Calculated properties

We ran r2SCAN on Zr<sub>6</sub>C<sub>3</sub>N<sub>2</sub> [C2/m] and found that its Zr-site bond length averaged over the 5 nearest neighbours is 2.317 angstrom.